Calculated properties

According to DFT-HSE06, the (10-10) surface plane of Y₂O₂(CN₂) [P6₃/mmc] (outermost layer a half layer of CN₂, subsurface YO, from the bulk band edges) has an ionization energy of 6.7 eV.

According to DFT-HSE06, Cu₂Mg(PO₄)₂(100) [P1] (outermost layer a half layer of Cu, subsurface O, O and Mg, from the bulk band edges) has an ionization energy of 8.2 eV.

At the DFT-r2SCAN level, orthorhombic Gd₂TiO₅(001) (outermost layer O, subsurface Gd, from the bulk band edges) shows an ionization energy of 5.6 eV.

According to DFT-r2SCAN, the (111) surface plane of tungsten nitride (WN₂) [Fd-3m] (outermost layer a half layer of N, subsurface W, from the bulk band edges) has an ionization energy of 6.2 eV.